{"formula": "CaNi4Si6", "sg": "I-42m, No. 121", "case": "(001) facet, 8.4 Å thick film", "xc": "r2SCAN+rVV10", "E_vac − EF [eV]": 4.6}
{"formula": "Sc2Zr2Ag", "sg": "I4/mmm, No. 139", "case": "(110) facet, 9.0 Å thick film", "xc": "HSE06", "E_vac − EF [eV]": 3.3}
{"formula": "ScAuAg", "sg": "P4/nmm, No. 129", "case": "(100) facet, 3.5 Å thick film", "xc": "optB88-vdW", "E_vac − EF [eV]": 4.4}
{"formula": "RuIr5", "sg": "Cmmm", "case": "(100) surface, 3.8 Å film", "xc": "PBEsol", "E_vac − EF [eV]": 5.7}
{"formula": "Fe3Co2", "sg": "P4/mmm, No. 123", "case": "(110) facet, 4.0 Å thick film", "xc": "PBEsol", "E_vac − EF [eV]": 4.9}
{"formula": "ordered Zr0.25Ti0.75Te2", "case": "freestanding sheet", "xc": "r2SCAN+rVV10", "E_vac − EF [eV]": 5.0}
{"formula": "Cr3Pd7", "sg": "C2/m, No. 12", "case": "(110) facet, 14.9 Å thick film", "xc": "r2SCAN+rVV10", "remark": "not the ground state", "E_vac − EF [eV]": 4.7}
{"formula": "RuPdGa2", "sg": "Fm-3m, No. 225", "case": "(110) facet, 6.4 Å thick film", "xc": "HSE06", "E_vac − EF [eV]": 4.7}
{"formula": "AuCu3-type Pu3Ga", "case": "(111) facet, 5.1 Å thick film", "xc": "LDA", "remark": "not the ground state", "E_vac − EF [eV]": 3.6}
{"formula": "HfCu2", "sg": "P6/mmm", "case": "(10-11) surface, 20.1 Å film", "xc": "optB86b-vdW", "E_vac − EF [eV]": 4.4}
{"formula": "Sr4Mg5La", "sg": "P4/mmm", "case": "(110) surface, 8.6 Å film", "xc": "r2SCAN", "E_vac − EF [eV]": 2.9}
{"formula": "rock-salt GaTe", "sg": "Fm-3m", "case": "(110) surface, 6.1 Å film", "xc": "r2SCAN", "remark": "doubtful", "E_vac − EF [eV]": 4.7}
{"formula": "In3Se4", "sg": "R-3m, No. 166", "case": "freestanding sheet, thickness of 2 layers", "xc": "rVV10", "remark": "doubtful", "E_vac − EF [eV]": 5.3}
{"formula": "V5Ir4Pt", "sg": "P4/mmm, No. 123", "case": "(110) facet, 7.7 Å thick film", "xc": "PBEsol", "E_vac − EF [eV]": 4.9}
{"formula": "BSi2P", "sg": "I-42d, No. 122", "case": "(110) facet, 15.8 Å thick film", "xc": "LDA", "E_vac − EF [eV]": 5.0}
{"formula": "ZrAl2Si", "sg": "I4/mmm, No. 139", "case": "(100) facet, 3.8 Å thick film", "xc": "r2SCAN+rVV10", "remark": "doubtful", "E_vac − EF [eV]": 4.5}